With GGA-PBE, we obtain for Ge3Si (R3m) (+1.2% shear strain between [0001] and [11-20]) a lowest Γ-point phonon frequency excluding acoustic modes (imaginary reported as negative) of 68.60 1/cm.
Calculations on magnesium zinc cadmium oxide (MgZn4CdO6) (#156) (+1.6% biaxial (0001) strain at constant perpendicular cell length) with GGA-PBE yield a strain energy E_s of 5.212 meV per atom and a direction-averaged in-plane stress σ_ip (positive for tension) of 3.890 GPa.
With PBE+D3(BJ), we obtain for ordered ZnS0.75Te0.25 (#8) (pressurized to 8 GPa) a harmonic average of the effective mass of holes over crystal directions of 0.345 mₑ.
Calculations on a two-dimensional structure of ScTeCl (uniaxial strain of -1% parallel to the shortest primitive vector) with PW91 yield a CBM depth below vacuum of 4.97 eV.
With LAK, we obtain for Pb6SeTe5 (#164) a harmonic average of the effective mass of holes over crystal directions of 0.145 mₑ.
Calculations on manganese cadmium sulfide (MnCd2S3) (#119) with MACE-MPA-0 (machine-learned potential) yield a volume of 24.7 Å³/atom.
With GGA-PBE, we obtain for otavite (cadmium carbonate) (+1.5% biaxial (10-10) strain at constant perpendicular cell length) (remark: doubtful) a harmonic average of the effective mass of holes over crystal directions of 1.834 mₑ.
With r2SCAN+D3(BJ), we obtain for BaInO2I (#63) a volume of 25.4 Å³/atom.
With PET-MAD-S 1.6 (machine-learned potential), we obtain for WRuC (R3m) a VRH shear modulus G of 125.0 GPa, a VRH-averaged elastic modulus E of 332.3 GPa, an elastic stiffness coefficient c11 of 447.8 GPa, an elastic stiffness coefficient c12 of 217.0 GPa, an elastic stiffness coefficient c13 of 256.6 GPa and an elastic stiffness coefficient c33 of 604.0 GPa.
Calculations on C15 NbCr2 (Fd-3m) (+1% biaxial strain in the (111) plane) with r²SCAN yield a DOS within ~0.2 eV of E_F of 0.923 states/eV per atom.
With LDA, we obtain for Mn3GeC (#221) a net magnetization of 0.60 μB per atom.
Calculations on VNbO4 (P-4m2) with GGA-PBEsol yield a calculated E_gap of 0.00 eV.
Calculations on Mo2S3Se (Pmm2) (+1.2% biaxial strain in the (010) plane) with GFN1-xTB (tight binding) (remark: doubtful: it relaxed to a cell whose proportions differ from the given one's by over 8%) yield a harmonic average of the effective mass of holes over crystal directions of 1.308 mₑ, a strain energy E_s of 2.918 meV per atom and a direction-averaged in-plane stress σ_ip (positive for tension) of 2.059 GPa.
Calculations on ordered Mg0.25Cd0.5Zn0.25O (#156) with SevenNet-l3i5 (machine-learned potential) yield a B_0 of 104 GPa.
With GGA-PBE, we obtain for CoNiGeSi (#6) a volume of 12.8 Å³/atom.
Calculations on Ta2Nb2ZrMoN6 (#174) with GGA-PBEsol yield a volume of 11.3 Å³/atom.